Calculated properties

crystal & symmetry & system & functional & remark & ΔH_f [eV/atom] \\
\hline
SrRh4P3 & P4/mmm, no. 123 & - & HSE06 & doubtful: it includes the strain energy of another functional's geometry & -1.08 \\
Rh2Mg3 & P-3m1, no. 164 & - & LAK & doubtful: it includes the strain energy of another functional's geometry & -0.29 \\
InGa4PSb4 & I-4 & - & MACE-MPA-0 (machine-learned potential) & - & -0.18 \\
PbZnSSe & Cm, no. 8 & - & r2SCAN & doubtful: it includes the strain energy of another functional's geometry & -0.64 \\
Ni2CuIn & P4/mmm & - & r2SCAN & - & -0.06 \\
ZrMoSe4 & P2/m, no. 10 & - & HSE06 & doubtful: it includes the strain energy of another functional's geometry & -0.89 \\
As2NbTe3 & P-3m1 & - & MS0 & doubtful: it includes the strain energy of another functional's geometry & 0.16 \\
Ti3FeCu & Fmmm, no. 69 & - & SOGGA & doubtful: it includes the strain energy of another functional's geometry & -0.10 \\
Ir2Ni4Sn2C & P4/mmm, no. 123 & - & SCAN+rVV10 & doubtful: it includes the strain energy of another functional's geometry & 0.00 \\
Cr3Ni5 & Cmmm, no. 65 & - & optPBE-vdW & doubtful & 0.02 \\
NdScOS2 & P4/nmm & - & r2SCAN & - & -2.63 \\
NbSn2 & Fddd, no. 70 & - & optB88-vdW & doubtful: it includes the strain energy of another functional's geometry & -0.13 \\
Au4ZrS4 & I-42m, no. 121 & - & r2SCAN & - & -0.37 \\
Cd4SSe2Te & I-4m2 & - & PBEsol & - & -0.39 \\
C6H3I2NSe3 & P-1, no. 2 & - & rVV10 & - & 0.18 \\
CsKS & Pnma, no. 62 & - & HSE06 & doubtful: it includes the strain energy of another functional's geometry & -1.11 \\
NbInF3 & Pm-3m, no. 221 & - & PBEsol & doubtful: a missing or small moment may come from starting with too little spin, or none & -1.65 \\
NaBaAgGeS4 & I-4, no. 82 & - & HSE06 & - & -1.11 \\
NaCrS2 & P-3m1, no. 164 & - & RPA@r2SCAN & doubtful: it includes the strain energy of another functional's geometry & -1.27 \\
HgB4O7 & Cmcm & - & LDA & doubtful: it includes the strain energy of another functional's geometry & -2.36 \\
Co6Pd2FeNi & Amm2, no. 38 & - & r2SCAN & - & 0.03 \\
YLuCr2O8 & I-4m2, no. 119 & FM state & SCAN & doubtful: it includes the strain energy of another functional's geometry & -2.87 \\
ScBi2O4Cl & P4/mmm & - & SevenNet-l3i5 (machine-learned potential) & - & -1.95 \\
Cd4MgO5 & I4/m & - & r2SCAN & - & -1.57 \\